| crystal | system | functional | remark | result |
|---|---|---|---|---|
| amorphous RuO2 film on Ru(0001) bearing 3.8 OH/nm² (model of the native oxide on Ru) | reaction O-[C3H9Si]* + Ru(EtCp)2 → O-Ru(EtCp)* + [C3H9Si]EtCp (Ru(EtCp)2 = bis(ethylcyclopentadienyl)ruthenium) at a full inhibitor layer of (dimethylamino)trimethylsilane (bound by SiMe3(NMe2) + H* → SiC3H9* + C2H7N; 2.5 per nm²), 1.57 nm² cell, gas at 10 Pa | transition-state theory on rev-vdW-DF2//r2SCAN+rVV10 | not checked against measurements; from a constrained structure, not a true saddle; its electronic state is in doubt; one patch of a glass that a learned potential made; the final products' energy is unknown; with estimated vibrations | log10(net TOF / s⁻¹) at 150 °C, without competing reactions -47.8; log10(net TOF / s⁻¹) at 250 °C, without competing reactions -39.0; log10(net TOF / s⁻¹) at 350 °C, without competing reactions -33.0 |
| clean Mo(110) surface | reaction MoO2Cl2 → MoOCl2* + O* at a full inhibitor layer of N,N-dimethylaniline (bound by PhNMe2 → C8H10N* + ½ H2; 2.0 per nm²), 1.54 nm² cell, gas at 10 Pa | transition-state theory on optB88-vdW//r2SCAN+rVV10 | not checked against measurements; an unconfirmed saddle; the product can fall back, so it assumes a further step that takes 1 s; with estimated vibrations | log10(net TOF / s⁻¹) at 250 °C, without competing reactions -4.5; log10(net TOF / s⁻¹) at 400 °C, without competing reactions -3.5; log10(net TOF / s⁻¹) at 550 °C, without competing reactions -2.9 |
| amorphous WO3 with 4.1 OH/nm² (model of the native oxide on W) | reaction O-H* + Ru(EtCp)2 → O-Ru(EtCp)* + EtCpH (Ru(EtCp)2 = bis(ethylcyclopentadienyl)ruthenium) at a full inhibitor layer of trimethoxy(propyl)silane (bound by Si(nPr)(OMe)3 + H* → SiC5H13O2* + CH4O; 2.0 per nm²), 1.46 nm² cell, gas at 10 Pa | transition-state theory on HSE06-D3(BJ)//r2SCAN+rVV10 | not checked against measurements; a surface atom is drawn up, over an unknown barrier; no saddle was found; one patch of a glass that a learned potential made; the products lie above the transition state; with estimated vibrations | log10(net TOF / s⁻¹) at 150 °C, without competing reactions -30.0; log10(net TOF / s⁻¹) at 250 °C, without competing reactions -24.5; log10(net TOF / s⁻¹) at 350 °C, without competing reactions -20.8 |
| (110)-oriented silicon terminated with one hydrogen per topmost surface atom | reaction Si-H* + SnCl4 → Si-SnCl3* + HCl, 1.25 nm² cell, gas at 10 Pa | transition-state theory on HSE06-D3(BJ)//r2SCAN+rVV10 | r2SCAN+rVV10 missed its lab check on sticking probabilities; with estimated vibrations | log10(net TOF / s⁻¹) at 150 °C, without competing reactions -16.5; log10(net TOF / s⁻¹) at 250 °C, without competing reactions -13.4; log10(net TOF / s⁻¹) at 350 °C, without competing reactions -11.2; log10(net TOF / s⁻¹) at 450 °C, without competing reactions -9.6 |